DFT results

| Crystal | Case | Functional | Remark | Result |
|---|---|---|---|---|
| greenockite (cadmium(II) sulfide) | Cu in an interstitial position (Cu<sub>i</sub>), in the growth that favours it most, with chemical potentials relative to the elements of 0 eV for Cu | r2SCAN+rVV10 with HSE06 band edges | a lower state may be missing; not checked against measurements | formation energy with Fermi level at valence band top (charge +1) -0.46 eV; formation energy with Fermi level in mid gap 0.66 eV |
| low-density amorphous InGaZnO<sub>4</sub> (5.24 g/cm³) | O atom (bonded to 3 Ga; 3.87 Å from the defect) at an O vacancy (charge 0; the missing O was bonded to 2 In and 1 Ga; nearest metals In at 1.7 Å, In at 1.8 Å, Ga at 2.2 Å, Ga at 2.9 Å and In at 3.4 Å) | DFT-r2SCAN | not checked against measurements; a learned potential made the glass; with the core hole its sign may differ | initial-state O 1s binding-energy shift (relative to its element's mean in the defect-free film) 0.11 eV; initial-state O 1s binding-energy shift (relative to the same atom without the defect) -0.53 eV |
| polar orthorhombic HfO<sub>2</sub> (space group 29) with cation-site Yb at 18.8% and compensating O vacancies on 4.69% of the O sublattice | stress-free, one quasi-random Hf26Yb6O61 cell | DFT-r2SCAN | the polar phase is strongly distorted; a more distorted form of the stress-free polar phase is lower | mean static permittivity (at fixed strain) 23.5; static permittivity along the long axis a (at fixed strain) 20.2; static permittivity along b (at fixed strain) 24.0; static permittivity along the polar axis c (at fixed strain) 26.2 |
| 3C-SiC (F-43m) with Al on 3.12% of the Si sites (1.5×10²¹ cm⁻³) | periodic array of neutral dopants, at the undoped r2SCAN lattice, no spin-orbit coupling | HSE06 on r2SCAN geometries | this method missed its lab check | calculated change in the band gap (undoped host with as many holes in jellium) -0.004 eV; optical effective mass (undoped host with as many holes in jellium) 0.679 m_e; unscreened plasma energy (undoped host with as many holes in jellium) 1.75 eV |
| organosilicate glass (SiCOH) with CH2 as a quarter of its bridges (modelled as Si32C16O48H32) | reaction Si-C + H2 → Si-H + H-C of one molecule with one Si-C bond, lowest found in a search over such bonds | r2SCAN on r2SCAN+rVV10 geometries | barely checked against measurements; the glass is a bond-switching model; probably about 0.2 eV too low, to judge by coupled cluster on molecules | transition-state energy (relative to the free gas and the empty glass) 2.67 eV |
| clean (110) surface of RuAl | C atom (bonded to 3 H and Si; one of 3 alike) of intact adsorbed SiMe3(OMe), coverage 1.00 per nm² | r2SCAN on r2SCAN+rVV10 geometries | at best metastable, as a reacted form is lower; the hole is probably overscreened in this small cell; a charge-transfer final state, so the main line may lie higher | Bader charge of C (with the core hole, counting its charge) -1.42 e; adsorbate's gain of Bader electrons with the core hole (which overstates the charge transfer) 0.53 |
| CH2CH(C)O adsorbed on Mo(321) | - | r2SCAN+rVV10//rev-vdW-DF2 | the same calculation in rev-vdW-DF2 missed its lab check | formation energy (against CH4(g), H2O(g) and H2(g)) 1.66 eV |
| gas-phase negative ion formation via e⁻ + GeH<sub>2</sub>F → GeHF + H⁻ | - | ωB97M-V//ωB97X-D3(BJ) | not checked against measurements | thermochemical threshold energy at 0 K 1.00 eV |